Simulation summary

DFT-r2SCAN predicts that monoclinic Sn₃WO₆ in P2₁/m has a volumetric mass density of 5.98 g/cm³, an energy above the convex hull of competing phases of 70 meV/atom and an E_coh of 5.19 eV atom⁻¹. DFT-r2SCAN gives orthorhombic AuIr₃O₈ in Cmmm a volumetric mass density of 11.34 g/cm³, an energy above the convex hull of competing phases of 80 meV/atom, an E_coh of 4.62 eV atom⁻¹ and a DOS at the Fermi level of 0.47 per eV per atom. DFT-r2SCAN predicts that tetragonal Sr₃NdF₉ in P4mm has a volumetric mass density of 4.97 g/cm³ and an energy above the convex hull of competing phases of 71 meV/atom. DFT-r2SCAN predicts that NaCa3B8C12 in Pmm2 has a volumetric mass density of 2.27 g/cm³, an energy above the convex hull of competing phases of 76 meV/atom, an E_coh of 6.43 eV atom⁻¹ and a DOS at the Fermi level of 0.14 per eV per atom. r2SCAN+U predicts that wolframite-type iron tungstate has a volumetric mass density of 7.46 g/cm³ and an energy above the convex hull of competing phases of -78 meV/atom. Measurements on it find a density of 7.5 g/cm³ (ferberite, specific gravity). r2SCAN+rVV10 predicts that trigonal KTi₃Te₆ in P3̄1m has a volumetric mass density of 4.71 g/cm³, an energy above the convex hull of competing phases of -1 meV/atom, an E_coh of 3.97 eV atom⁻¹ and a DOS at the Fermi level of 0.50 per eV per atom. r2SCAN+rVV10 gives trigonal YAgTe₂ in P3m1 a volumetric mass density of 5.99 g/cm³, an energy above the convex hull of competing phases of 31 meV/atom and an E_coh of 4.18 eV atom⁻¹. Measurements on YAgTe2 (P3m1) find a density of 6.6 g/cm³ (trigonal, CuScS2 type, X-ray). DFT-r2SCAN gives tetragonal Tc₅Si₃ in P4/mmm a volumetric mass density of 9.11 g/cm³, an energy above the convex hull of competing phases of 21 meV/atom, an E_coh of 6.09 eV atom⁻¹ and a DOS at the Fermi level of 0.41 per eV per atom. When Tc5Si3 (phase not stated) is measured, the density is 8.968 g/cm³ (X-ray). DFT-r2SCAN predicts that tetragonal Mg₂HfIr₂Ag in P4/mmm has a volumetric mass density of 11.94 g/cm³, an energy above the convex hull of competing phases of 32 meV/atom, an E_coh of 5.14 eV atom⁻¹ and a DOS at the Fermi level of 0.20 per eV per atom. DFT-r2SCAN predicts that orthorhombic AgIn₂AsS₂ in Cmc2₁ has a volumetric mass density of 5.10 g/cm³, an energy above the convex hull of competing phases of 22 meV/atom and an E_coh of 3.24 eV atom⁻¹. DFT-r2SCAN predicts that orthorhombic AlGe₂P in Pmm2 has a volumetric mass density of 3.89 g/cm³, an energy above the convex hull of competing phases of 27 meV/atom and an E_coh of 4.03 eV atom⁻¹. DFT-r2SCAN predicts that monoclinic NaCaPbInSe₄ in C2/c has a volumetric mass density of 5.58 g/cm³, an energy above the convex hull of competing phases of 59 meV/atom and an E_coh of 3.51 eV atom⁻¹.